At the PBEsol on HSE06 geometries level, a Zn-for-Si substitution in 4H-carborundum [P6_3mc] (4H polytype, charge 0, spin 1, on the hexagonal site of Si, about Cs symmetry, nucleus: C with 4 Si at 1.89 to 1.90 Å, 5.43 Å from the atom with the most spin, mean of 2 alike) shows an isotropic HFCC for ¹³C of 3.48 MHz, an anisotropic ¹³C HFC A_aniso (A∥ = A_iso + 2A_aniso) of 3.99 MHz and a local spin population from Voronoi analysis of 0.073 electrons.